Relaxed structures from a DFT study of P on C's site at the C core of the Lomer edge dislocation in SiC (F-43m)

They can include metastable forms and reference structures, such as a clean host or a free molecule. Learned potentials proposed many of the starting structures, and made any amorphous part.

The defect in the dipole's cell (C279PSi280, charge +1), relaxed in r2SCAN:
560
Lattice="15.3561 -15.482 -1.5404 15.3562 15.482 1.5401 0 0 12.3218" pbc="T T T"
Si 15.313 -13.821 0
C 13.916 -12.652 0
C 16.966 -12.729 0
Si 18.817 -9.454 0
Si 15.742 -9.4 0
Si 12.735 -9.318 0
Si 9.729 -9.204 0
C 20.422 -8.365 0
C 14.274 -8.265 0
C 17.308 -8.309 0
C 8.187 -8.194 0
C 11.27 -8.206 0
Si 6.651 -5.161 0
Si 9.724 -5.161 0
Si 12.728 -5.072 0
Si 15.714 -4.991 0
Si 18.77 -4.955 0
Si 21.761 -5.026 0
Si 25.326 -5.026 0
C 8.187 -4.176 0
C 5.181 -4.058 0
C 11.194 -4.058 0
C 14.156 -3.905 0
C 17.193 -3.859 0
C 20.286 -3.796 0
C 26.801 -3.796 0
P 23.544 -3.679 0
Si 7.037 -1.04 0
Si 9.336 -1.039 0
Si 4.178 -0.679 0
Si 12.197 -0.679 0
Si 1.127 -0.583 0
Si 15.248 -0.583 0
Si 18.351 -0.513 0
Si 28.736 -0.513 0
Si 21.54 -0.335 0
Si 25.548 -0.335 0
C 15.067 -14.907 1.541
Si 14.073 -11.563 1.541
Si 17.119 -11.637 1.541
C 18.755 -10.567 1.542
C 15.662 -10.491 1.541
C 12.677 -10.373 1.541
Si 8.187 -7.181 1.54
Si 11.271 -7.185 1.54
Si 14.282 -7.197 1.541
Si 17.312 -7.2 1.542
C 6.641 -6.176 1.54
C 9.734 -6.175 1.54
C 12.775 -6.117 1.54
C 15.782 -6.083 1.54
C 18.855 -6.081 1.541
Si 8.187 -3.174 1.54
Si 5.252 -3.017 1.54
Si 11.123 -3.016 1.54
Si 14.037 -2.822 1.541
Si 17.087 -2.758 1.542
C 6.771 -2.048 1.54
C 9.602 -2.048 1.541
C 3.93 -1.759 1.541
C 12.444 -1.759 1.54
C 15.462 -1.67 1.541
C 18.556 -1.61 1.541
C 28.531 -1.61 1.541
Si 6.233 1.432 1.54
Si 10.142 1.432 1.54
Si 3.046 1.595 1.541
Si 13.329 1.595 1.54
Si 16.418 1.661 1.54
Si 19.436 1.765 1.542
Si 27.652 1.766 1.542
Si 22.255 2.096 1.543
Si 24.832 2.096 1.543
C 8.187 2.406 1.54
C 4.777 2.652 1.54
C 11.598 2.652 1.54
C 14.765 2.753 1.54
C 17.815 2.829 1.54
C 20.7 3.051 1.541
C 26.387 3.052 1.541
C 23.544 3.33 1.541
Si 6.616 5.933 1.54
Si 9.759 5.933 1.54
Si 12.914 6.027 1.54
Si 15.989 6.081 1.54
Si 18.996 6.163 1.54
Si 22.002 6.278 1.54
C 8.187 7.101 1.54
C 11.309 7.116 1.54
C 14.423 7.172 1.54
C 17.457 7.216 1.54
C 20.461 7.276 1.54
Si 19.002 10.41 1.54
Si 12.96 10.526 1.54
Si 16.016 10.491 1.54
C 14.538 11.623 1.54
C 17.575 11.576 1.54
Si 20.406 -7.238 1.556
C 21.959 -6.073 1.562
Si 20.241 -2.664 1.551
Si 26.847 -2.664 1.551
C 21.748 -1.439 1.566
C 25.339 -1.44 1.566
Si 23.544 -2.348 1.738
Si 15.314 -13.82 3.081
C 13.918 -12.65 3.082
C 16.967 -12.728 3.081
Si 18.818 -9.454 3.085
Si 15.743 -9.399 3.081
Si 12.736 -9.317 3.081
Si 9.729 -9.202 3.081
C 20.421 -8.369 3.09
C 14.275 -8.265 3.081
C 17.31 -8.309 3.082
C 8.187 -8.193 3.081
C 11.271 -8.205 3.081
Si 6.65 -5.161 3.08
Si 9.725 -5.161 3.08
Si 12.732 -5.071 3.081
Si 15.727 -4.99 3.081
Si 18.811 -4.952 3.082
Si 21.953 -4.876 3.09
Si 25.134 -4.876 3.09
C 8.187 -4.176 3.08
C 5.178 -4.059 3.08
C 11.196 -4.058 3.08
C 14.163 -3.906 3.081
C 17.212 -3.861 3.08
C 20.334 -3.79 3.083
C 26.753 -3.79 3.083
C 23.544 -3.677 3.119
Si 7.037 -1.04 3.081
Si 9.336 -1.039 3.081
Si 4.178 -0.679 3.081
Si 12.197 -0.678 3.081
Si 1.128 -0.583 3.082
Si 15.247 -0.583 3.081
Si 18.348 -0.511 3.084
Si 28.74 -0.511 3.084
Si 21.519 -0.328 3.103
Si 25.569 -0.328 3.103
C 5.896 0.376 3.081
C 10.479 0.376 3.081
C 2.798 0.513 3.081
C 13.577 0.513 3.081
C 16.664 0.575 3.081
C 19.752 0.682 3.087
C 27.335 0.682 3.087
C 22.724 1.078 3.085
C 24.363 1.078 3.085
Si 8.187 3.57 3.081
Si 4.903 3.755 3.081
Si 11.472 3.755 3.081
Si 14.612 3.845 3.081
Si 17.659 3.919 3.081
Si 20.609 4.105 3.081
Si 26.479 4.105 3.081
Si 23.544 4.296 3.082
C 6.594 4.778 3.081
C 9.781 4.778 3.082
C 12.976 4.915 3.082
C 16.069 4.99 3.081
C 19.054 5.109 3.081
C 22.013 5.273 3.081
C 25.075 5.273 3.081
Si 11.325 8.244 3.096
Si 8.188 8.251 3.081
Si 14.419 8.282 3.082
Si 17.449 8.284 3.081
Si 20.46 8.297 3.08
C 9.772 9.409 3.102
C 12.876 9.4 3.082
C 15.949 9.398 3.081
C 18.955 9.364 3.08
Si 14.644 12.724 3.082
Si 17.694 12.66 3.081
C 16.269 13.812 3.081
C 15.067 -14.907 4.621
Si 14.075 -11.561 4.621
Si 17.12 -11.636 4.622
C 18.755 -10.568 4.624
C 15.664 -10.49 4.621
C 12.678 -10.372 4.621
Si 8.187 -7.181 4.621
Si 11.272 -7.185 4.621
Si 14.285 -7.196 4.621
Si 17.321 -7.196 4.621
Si 20.429 -7.209 4.623
Si 23.544 -7.211 4.621
C 6.641 -6.176 4.621
C 9.734 -6.175 4.621
C 12.778 -6.117 4.621
C 15.787 -6.083 4.621
C 18.865 -6.077 4.621
C 21.987 -6.036 4.621
Si 8.187 -3.175 4.621
Si 5.251 -3.017 4.621
Si 11.123 -3.017 4.621
Si 14.038 -2.822 4.621
Si 17.092 -2.759 4.622
Si 20.249 -2.661 4.625
Si 26.838 -2.662 4.625
C 6.771 -2.049 4.621
C 9.603 -2.048 4.621
C 3.93 -1.759 4.621
C 12.445 -1.759 4.621
C 15.463 -1.671 4.621
C 18.556 -1.61 4.621
C 28.531 -1.611 4.621
C 21.763 -1.47 4.626
C 25.325 -1.47 4.626
Si 6.233 1.432 4.621
Si 10.142 1.432 4.621
Si 3.047 1.595 4.621
Si 13.328 1.595 4.621
Si 16.417 1.662 4.622
Si 19.433 1.768 4.625
Si 27.655 1.768 4.625
Si 22.255 2.098 4.625
Si 24.832 2.098 4.625
C 8.187 2.406 4.622
C 4.778 2.652 4.622
C 11.597 2.652 4.622
C 14.764 2.754 4.621
C 17.813 2.832 4.622
C 20.699 3.053 4.622
C 26.388 3.053 4.622
C 23.544 3.332 4.623
Si 6.619 5.935 4.623
Si 9.757 5.935 4.623
Si 12.913 6.027 4.625
Si 15.988 6.082 4.622
Si 18.995 6.164 4.621
Si 22.002 6.279 4.621
C 8.187 7.105 4.623
C 11.31 7.113 4.63
C 14.421 7.173 4.622
C 17.456 7.217 4.621
C 20.46 7.277 4.621
Si 18.998 10.41 4.621
Si 12.92 10.53 4.623
Si 16.004 10.492 4.621
C 14.519 11.621 4.621
C 17.568 11.575 4.621
Si 23.544 -2.528 4.652
Si 15.314 -13.821 6.16
C 13.918 -12.65 6.16
C 16.966 -12.729 6.161
Si 15.745 -9.398 6.161
Si 18.824 -9.448 6.161
Si 12.737 -9.317 6.161
Si 9.73 -9.202 6.161
C 20.431 -8.356 6.161
C 14.277 -8.264 6.161
C 17.313 -8.306 6.161
C 8.187 -8.193 6.161
C 11.271 -8.205 6.161
Si 6.649 -5.161 6.161
Si 9.725 -5.161 6.161
Si 12.733 -5.071 6.161
Si 15.729 -4.99 6.161
Si 18.816 -4.95 6.161
Si 21.961 -4.88 6.161
Si 25.126 -4.88 6.161
C 8.187 -4.176 6.161
C 5.178 -4.059 6.161
C 11.196 -4.058 6.161
C 14.164 -3.906 6.161
C 17.214 -3.861 6.161
C 20.337 -3.791 6.161
C 26.75 -3.791 6.161
C 23.544 -3.693 6.161
Si 7.037 -1.041 6.161
Si 9.336 -1.04 6.161
Si 4.178 -0.679 6.161
Si 12.197 -0.679 6.161
Si 1.127 -0.584 6.161
Si 15.248 -0.584 6.161
Si 18.35 -0.512 6.161
Si 28.737 -0.512 6.161
Si 21.541 -0.351 6.161
Si 25.547 -0.351 6.161
C 5.896 0.375 6.161
C 10.478 0.375 6.161
C 2.798 0.513 6.161
C 13.577 0.513 6.161
C 16.664 0.575 6.161
C 19.757 0.678 6.161
C 27.331 0.678 6.161
C 22.725 1.075 6.161
C 24.363 1.075 6.161
Si 8.188 3.571 6.162
Si 4.904 3.756 6.162
Si 11.47 3.756 6.162
Si 14.611 3.845 6.162
Si 17.657 3.921 6.161
Si 20.608 4.107 6.161
Si 26.479 4.107 6.161
Si 23.544 4.298 6.161
C 6.595 4.779 6.163
C 9.779 4.779 6.163
C 12.975 4.914 6.164
C 16.067 4.991 6.162
C 19.053 5.11 6.161
C 22.012 5.275 6.161
C 25.075 5.275 6.161
Si 11.302 8.272 6.163
Si 14.41 8.286 6.162
Si 17.446 8.286 6.161
Si 20.459 8.297 6.161
C 9.744 9.446 6.161
C 12.866 9.405 6.161
C 15.944 9.399 6.161
C 18.953 9.364 6.161
Si 14.639 12.723 6.162
Si 17.692 12.66 6.161
C 16.267 13.811 6.161
C 15.067 -14.907 7.701
Si 14.073 -11.563 7.701
Si 17.119 -11.637 7.7
C 18.755 -10.568 7.699
C 15.663 -10.491 7.701
C 12.678 -10.373 7.701
Si 8.187 -7.181 7.702
Si 11.272 -7.185 7.702
Si 14.285 -7.196 7.701
Si 17.321 -7.196 7.701
Si 20.429 -7.209 7.699
Si 23.544 -7.211 7.701
C 6.641 -6.175 7.701
C 9.734 -6.175 7.702
C 12.777 -6.117 7.702
C 15.787 -6.083 7.701
C 18.865 -6.077 7.701
C 21.987 -6.036 7.701
Si 8.187 -3.174 7.701
Si 5.251 -3.017 7.701
Si 11.123 -3.017 7.701
Si 14.038 -2.822 7.701
Si 17.092 -2.758 7.7
Si 20.249 -2.661 7.697
Si 26.838 -2.662 7.697
Si 23.544 -2.528 7.669
C 6.771 -2.049 7.701
C 9.603 -2.048 7.701
C 3.93 -1.759 7.701
C 12.445 -1.759 7.701
C 15.463 -1.671 7.701
C 18.556 -1.61 7.701
C 28.531 -1.611 7.701
C 21.763 -1.47 7.697
C 25.325 -1.47 7.697
Si 6.234 1.432 7.701
Si 10.141 1.432 7.701
Si 3.046 1.594 7.701
Si 13.328 1.594 7.701
Si 16.417 1.661 7.701
Si 19.433 1.768 7.697
Si 27.655 1.768 7.697
Si 22.255 2.098 7.697
Si 24.832 2.098 7.698
C 8.188 2.405 7.701
C 4.778 2.652 7.701
C 11.597 2.651 7.701
C 14.765 2.753 7.701
C 17.813 2.831 7.7
C 20.699 3.053 7.7
C 26.388 3.053 7.7
C 23.544 3.332 7.7
Si 6.621 5.941 7.701
Si 9.754 5.941 7.701
Si 12.907 6.034 7.701
Si 15.986 6.083 7.702
Si 18.994 6.165 7.701
Si 22.002 6.28 7.701
C 8.187 7.11 7.702
C 11.3 7.126 7.701
C 14.418 7.175 7.702
C 17.454 7.218 7.701
C 20.46 7.277 7.702
Si 18.997 10.41 7.701
Si 12.915 10.532 7.701
Si 16.002 10.492 7.701
C 14.517 11.621 7.701
C 17.567 11.575 7.701
Si 15.313 -13.821 9.241
C 13.916 -12.652 9.241
C 16.966 -12.729 9.241
Si 18.817 -9.455 9.237
Si 15.743 -9.4 9.241
Si 12.736 -9.318 9.241
Si 9.729 -9.204 9.241
C 20.421 -8.37 9.232
C 14.275 -8.265 9.241
C 17.309 -8.309 9.24
C 8.187 -8.194 9.242
C 11.27 -8.206 9.241
Si 6.65 -5.161 9.242
Si 9.725 -5.161 9.242
Si 12.732 -5.071 9.242
Si 15.727 -4.99 9.241
Si 18.811 -4.952 9.24
Si 21.952 -4.876 9.232
Si 25.135 -4.876 9.232
C 8.187 -4.176 9.242
C 5.178 -4.059 9.242
C 11.196 -4.058 9.242
C 14.163 -3.906 9.242
C 17.212 -3.86 9.242
C 20.334 -3.79 9.239
C 26.753 -3.79 9.24
C 23.544 -3.677 9.202
Si 7.037 -1.04 9.241
Si 9.336 -1.04 9.241
Si 4.178 -0.679 9.241
Si 12.197 -0.679 9.241
Si 1.128 -0.583 9.241
Si 15.247 -0.583 9.241
Si 18.348 -0.511 9.238
Si 28.74 -0.511 9.238
Si 21.519 -0.328 9.219
Si 25.569 -0.328 9.219
C 5.896 0.375 9.241
C 10.479 0.375 9.241
C 2.798 0.513 9.241
C 13.577 0.513 9.241
C 16.664 0.574 9.241
C 19.752 0.682 9.235
C 27.335 0.682 9.235
C 22.724 1.078 9.237
C 24.363 1.078 9.237
Si 8.188 3.571 9.241
Si 4.904 3.756 9.241
Si 11.47 3.756 9.241
Si 14.612 3.845 9.24
Si 17.658 3.919 9.241
Si 20.608 4.105 9.241
Si 26.479 4.105 9.241
Si 23.544 4.296 9.24
C 6.595 4.779 9.24
C 9.779 4.778 9.24
C 12.976 4.914 9.239
C 16.068 4.99 9.241
C 19.053 5.109 9.241
C 22.012 5.273 9.241
C 25.075 5.273 9.241
Si 11.302 8.272 9.24
Si 14.41 8.286 9.241
Si 17.446 8.286 9.242
Si 20.459 8.297 9.242
C 9.744 9.446 9.242
C 12.866 9.405 9.241
C 15.944 9.399 9.242
C 18.953 9.364 9.242
Si 14.639 12.723 9.241
Si 17.692 12.66 9.241
C 16.267 13.811 9.241
Si 23.543 -2.348 10.583
C 15.065 -14.908 10.782
Si 14.072 -11.564 10.782
Si 17.118 -11.637 10.781
C 18.755 -10.567 10.78
C 15.662 -10.492 10.781
C 12.677 -10.374 10.782
Si 8.187 -7.181 10.782
Si 11.271 -7.185 10.782
Si 14.281 -7.197 10.781
Si 17.312 -7.2 10.78
Si 20.406 -7.238 10.766
C 6.641 -6.176 10.782
C 9.733 -6.175 10.782
C 12.775 -6.118 10.782
C 15.782 -6.083 10.781
C 18.855 -6.081 10.781
C 21.959 -6.073 10.76
Si 8.187 -3.174 10.782
Si 5.252 -3.017 10.782
Si 11.122 -3.016 10.782
Si 14.037 -2.822 10.781
Si 17.087 -2.758 10.78
Si 20.241 -2.664 10.771
Si 26.847 -2.664 10.771
C 6.771 -2.048 10.782
C 9.602 -2.048 10.782
C 3.93 -1.759 10.782
C 12.444 -1.759 10.782
C 15.462 -1.67 10.781
C 18.557 -1.611 10.781
C 28.531 -1.61 10.781
C 21.748 -1.44 10.756
C 25.339 -1.44 10.756
Si 6.233 1.432 10.782
Si 10.142 1.432 10.782
Si 3.046 1.595 10.781
Si 13.329 1.595 10.781
Si 16.418 1.661 10.781
Si 19.436 1.765 10.78
Si 27.652 1.765 10.78
Si 22.255 2.096 10.779
Si 24.832 2.096 10.779
C 8.187 2.406 10.781
C 4.778 2.652 10.781
C 11.597 2.652 10.781
C 14.765 2.753 10.781
C 17.815 2.829 10.781
C 20.7 3.051 10.781
C 26.387 3.052 10.781
C 23.544 3.33 10.781
Si 6.619 5.935 10.779
Si 9.757 5.935 10.779
Si 12.914 6.027 10.777
Si 15.988 6.082 10.781
Si 18.995 6.164 10.782
Si 22.002 6.278 10.782
C 8.187 7.105 10.78
C 11.31 7.112 10.773
C 14.422 7.173 10.78
C 17.456 7.217 10.781
C 20.461 7.276 10.782
Si 18.998 10.41 10.782
Si 12.92 10.53 10.78
Si 16.004 10.492 10.781
C 14.519 11.621 10.782
C 17.568 11.576 10.782
C 5.896 0.376 12.322
C 10.479 0.376 12.322
C 2.797 0.513 12.322
C 13.577 0.513 12.322
C 16.666 0.574 12.322
C 19.76 0.675 12.322
C 27.328 0.676 12.322
C 22.727 1.08 12.322
C 24.361 1.079 12.322
Si 8.187 3.57 12.322
Si 4.903 3.755 12.321
Si 11.472 3.755 12.321
Si 14.613 3.845 12.321
Si 17.659 3.918 12.322
Si 20.609 4.104 12.322
Si 26.478 4.104 12.322
Si 23.544 4.295 12.322
C 6.594 4.778 12.321
C 9.781 4.778 12.321
C 12.976 4.914 12.321
C 16.069 4.99 12.322
C 19.054 5.108 12.322
C 22.013 5.272 12.322
C 25.075 5.272 12.322
Si 11.325 8.244 12.306
Si 8.188 8.251 12.322
Si 14.419 8.281 12.32
Si 17.449 8.284 12.322
Si 20.46 8.296 12.322
C 9.772 9.409 12.3
C 12.876 9.4 12.321
C 15.949 9.398 12.322
C 18.956 9.364 12.322
Si 14.644 12.724 12.32
Si 17.694 12.66 12.322
C 16.269 13.812 12.322
